Simulation summary

compound & space group & case & theory & remark & surface energy [J/m2] \\
\hline
In2SSc2 & R-3m & (11-20) face, 8.7 Å film & r2SCAN & - & 0.9 \\
Nb5Ta2 & I4/mmm & (110) face, 4.6 Å film & r2SCAN & - & 2.3 \\
Ag4AuPd & C2/m & (010) face, 6.1 Å film & LDA & doubtful: it includes the strain energy of another functional's geometry & 1.6 \\
Fe2GaMn & Fm-3m & (110) face, 7.9 Å film & LDA & not the ground state; doubtful: it includes the strain energy of another functional's geometry & 3.1 \\
CaSnZn & Pnma & (001) face, 15.9 Å film & HSEsol & doubtful: it includes the strain energy of another functional's geometry & 0.9 \\
YInV2O8 & I-4m2 & (100) surface, 7.0 Å film & r²SCAN+D3(BJ)-ATM & - & 0.7 \\
Cd2MgS6Zn3 & P31m & (10-10) face, 17.6 Å film & MACE-MPA-0 (machine-learned potential) & - & 0.3 \\
C3Nb4V2 & P31m & (10-10) face, 18.2 Å film & MACE-MPA-0 (machine-learned potential) & - & 2.8 \\
MoNi5 & Cmmm & (100) surface, 7.1 Å film & PBEsol & - & 2.8 \\
CoHfRhSc & F-43m & (110) face, 8.9 Å film & PBEsol & - & 1.7 \\
NiZn13 & C2/m & (100) face, 10.4 Å film & r2SCAN & - & 1.0 \\
Cu3S2Tl & C2/m & (100) face, 13.3 Å film & PET-MAD-S 1.6 (machine-learned potential) & - & 0.6 \\
Na3S4Ta & I-42m & (100) face, 12.3 Å film & SevenNet-0 (machine-learned potential) & - & 0.3 \\
orthorhombic CMo2 & - & (110) face, 11.1 Å film & r²SCAN+SOC & doubtful: it includes the strain energy of another functional's geometry & 3.0 \\
RbAg3Te2 & C2/m & (110) surface, 8.7 Å film & PBEsol & - & 0.3 \\
Cu2P2Sn & P-3m1 & (11-20) face, 3.8 Å film & HSE06 & doubtful: it includes the strain energy of another functional's geometry & 0.6 \\
CaCo2B2N & I4/mmm & (100) surface, 6.9 Å film & rMS-RPBEl & doubtful: it includes the strain energy of another functional's geometry & 1.9 \\
Na2PtS2 & Immm & (010) surface, 16.5 Å film & HISS+SOC & doubtful: it includes the strain energy of another functional's geometry & 0.5 \\
CeP2 & P21/c & (010) face, 6.2 Å film & PBEsol+SOC & - & 0.9 \\
Ti5In2Sn & I4/mmm & (100) surface, 10.3 Å film & SevenNet-0 (machine-learned potential) & - & 1.3 \\
AuGa3Sc2 & P3m1 & (11-20) face, 6.5 Å film & r²SCAN+SOC & doubtful: it includes the strain energy of another functional's geometry & 1.5 \\
Pt3U & P63/mmc & (0001) face, 9.9 Å film & optB86b-vdW+SOC & doubtful: it includes the strain energy of another functional's geometry & 1.7 \\
In4PdY5 & P4/mmm & (110) face, 7.4 Å film & HISS & doubtful: it includes the strain energy of another functional's geometry & 1.0 \\
Sc2Si3 & Fdd2 & (100) face, 6.7 Å film & MS1 & doubtful: it includes the strain energy of another functional's geometry & 1.0 \\
C4V3Zr & R-3m & (11-20) face, 7.5 Å film & r2SCAN & - & 2.9 \\
ordered Cd0.5Hg0.5S & I-42d & (110) face, 8.3 Å film & PBEsol & - & 0.3 \\
Ag8Cu & P-31m & (0001) face, 13.9 Å film & PBEsol & - & 1.0 \\
β-cristobalite-type GeO2 & I-42d & (110) face, 9.0 Å film & r2SCAN & - & 1.6 \\
AlPb2Zr5 & I4/mcm & (101) face, 4.9 Å film & HSEsol & doubtful: it includes the strain energy of another functional's geometry & 1.7 \\
CrN3Zr2 & Immm & (001) face, 9.3 Å film & HSE06 & doubtful: it includes the strain energy of another functional's geometry & 2.8 \\
CoNiSn4 & R-3m & (11-20) surface, 4.3 Å film & r2SCAN & - & 0.9 \\
C3Hf2Zr & I4/mmm & (100) face, 9.8 Å film & r²SCAN+SOC & doubtful: it includes the strain energy of another functional's geometry & 3.7 \\